revPBE gives the (100) surface of R-niobium pentoxide (slab thickness = 6.5 Å) an ionization potential of 5.5 eV. When Nb2O5 (phase not stated) is measured, the ionisation energy is 7.79 eV. LDA gives an isolated sheet of MoTe2 (molybdenum ditelluride) a density of states within about 0.4 eV of the Fermi level of 0.317 states/eV per atom. PBE predicts that the neutral hafnium vacancy (next to 4 N and 3 O) in Hf2N2O (C2/m) (30-site supercell) has a computed widest gap near the Fermi level of 1.098 eV and a computed gap between filled and empty levels of 0.318 eV. PBE gives the (010) surface of HfZrH4 (C2/m) (slab thickness = 7.0 Å) a work function of 2.9 eV. PBEsol gives Ni2Cu3 (I4/mmm) a volume of 11 Å³/atom. vdW-DF-cx predicts that the (11-20) surface of Be3ZnS2Te2 (R3m) (5.8 Å film) has a computed band gap of 1.4 eV. WC gives the (110) surface of Fe2CoPd (P4/mmm) (slab thickness = 7.8 Å) a magnetic moment of 2.0 μB/atom. PBE predicts that the (11-20) surface of NbSiC2 (R3m) (8.0 Å film) has a mean distance to the nearest neighbour of 1.913 Å, a distance between the film's outermost nuclei of 6.526 Å and a shortest distance between two atoms of 1.821 Å. PBE gives the (11-20) surface of BaZrO2 (R3m) (slab thickness = 5.6 Å) an electron affinity of 2.0 eV. PBEsol predicts that a neutral native hafnium interstitial in HfSn3O8 (C222) (36-atom supercell, elemental reference states) has a formation energy of 0.3 eV. PBE predicts that a neutral S vacancy (site 3 of 3) in Hf2Sn2S3Se5 (Pm) (24-atom cell, from the pure elements) (remark: doubtful: it includes the strain energy of another functional's geometry) has a formation energy of 1.1 eV. CHGNet 0.3.0 (machine-learned potential) predicts that the (11-20) surface of BaCaF4 (R-3m) (slab thickness = 6.3 Å) has a surface energy of 0.4 J/m2. MACE-MPA-0 (machine-learned potential) predicts that the (100) surface of Li2GeO3 (lithium metagermanate) (Cmc21) (slab thickness = 9.7 Å) has a surface energy of 0.6 J/m2. PET-OMat-S (machine-learned potential) predicts that PbSnSTe (R3m) has a shear modulus (Hill average) of 12.50 GPa, a Young's modulus (Hill average) of 33.41 GPa, an elastic constant C11 of 62.29 GPa, an elastic constant C12 of 29.32 GPa, an elastic constant C13 of 25.61 GPa and an elastic constant C33 of 35.79 GPa. rev-vdW-DF2 gives the (100) surface of PtCu2 (I4/mmm) (slab thickness = 5.5 Å) a density of states within about 0.2 eV of the Fermi level of 0.733 states/eV per atom. PBEsol predicts that Mg2SnGeN4 (Pc) has a hole mass (harmonic mean over directions) of 0.514 m_e, a shear modulus (Hill average) of 70.22 GPa, a Young's modulus (Hill average) of 180.3 GPa, a Poisson's ratio (Hill average) of 0.284, a longitudinal speed of sound in a polycrystal of 6.974 km/s and a transverse speed of sound in a polycrystal of 3.833 km/s.